{"formula": "Ag₂Cu₂TiS₄", "sg": "I4̄2m", "case": "Sc dopant on a Ti site, 1 in 4", "xc": "SevenNet-0 (machine-learned potential)", "substitution energy [eV]": 0.20}
{"formula": "Sn₂OF₅", "sg": "C2/m", "case": "Br dopant on an O site, 1 in 4", "xc": "SevenNet-l3i5 (machine-learned potential)", "substitution energy [eV]": 3.44}
{"formula": "zinc diarsenide", "sg": "P4₃2₁2", "case": "Al dopant on a Zn site, 1 in 16", "xc": "LDA", "remark": "doubtful: it includes the strain energy of another functional's geometry", "substitution energy [eV]": 0.16}
{"formula": "chalcopyrite cadmium germanium arsenide", "case": "Pb dopant on a Cd site, 1 in 8", "xc": "r2SCAN+rVV10", "substitution energy [eV]": 1.48}
{"formula": "Sr2AuIn3", "sg": "Cm", "case": "Tl substituting for In (site 3 of 3), 1 in 12", "xc": "SevenNet-l3i5 (machine-learned potential)", "substitution energy [eV]": 0.23}
{"formula": "In₄Au₃SnBi", "sg": "P3m1", "case": "Zn dopant on an In site (site 4 of 4), 1 in 16", "xc": "r2SCAN+SOC", "remark": "doubtful: it includes the strain energy of another functional's geometry", "substitution energy [eV]": 0.29}
{"formula": "IrGe₄", "sg": "P3₁21", "case": "Pd dopant on a Ge site (site 1 of 3), 1 in 24", "xc": "r2SCAN", "substitution energy [eV]": -0.19}
{"formula": "AgGaSTe", "sg": "I2₁2₁2₁", "case": "Bi dopant on a Te site, 1 in 8", "xc": "r2SCAN", "substitution energy [eV]": 1.53}
{"formula": "Rb₂NbCl₆", "sg": "Fm3̄m", "case": "Te dopant on a Cl site, 1 in 24", "xc": "SOGGA", "remark": "doubtful: it includes the strain energy of another functional's geometry", "substitution energy [eV]": 2.01}
{"formula": "ordered Sn₀.₂Si₀.₈", "sg": "Cm", "case": "Ge dopant on a Si site (site 2 of 5), 1 in 24", "xc": "PBEsol", "substitution energy [eV]": 0.02}
{"formula": "K₂MgC₂O₆", "sg": "R3̄m", "case": "Al dopant on a C site, 1 in 8", "xc": "HSE06", "substitution energy [eV]": 1.19}
{"formula": "SrNbNO₂", "sg": "Ima2", "case": "As dopant on a N site, 1 in 6", "xc": "r2SCAN+D3(BJ)", "substitution energy [eV]": 3.61}
{"formula": "hexagonal Sb₂Te", "sg": "P3̄m1", "case": "Cd dopant on a Sb site (site 3 of 3), 1 in 24", "xc": "r2SCAN+rVV10", "substitution energy [eV]": 0.60}
{"formula": "stannite-type Cu₂HgSiTe₄", "case": "Pd dopant on a Si site, 1 in 4", "xc": "PBEsol", "substitution energy [eV]": 0.39}
{"formula": "Zr₅SnGe₂", "sg": "Fmmm", "case": "Sb dopant on a Ge site, 1 in 8", "xc": "HSE06", "substitution energy [eV]": 0.24}
{"formula": "zinc-blende CdS", "sg": "F-43m", "case": "Ge substituting for S, 1 in 16", "xc": "r2SCAN", "substitution energy [eV]": 4.20}